Computed values

When NH adsorbed on Ru(0001), with a quarter layer of O in hcp hollows (2×2) (coverage 0.99 per nm², intact) is calculated with RPBE, the length of the shortest adsorbate-to-surface N-Ru bond is 2.01 angstrom.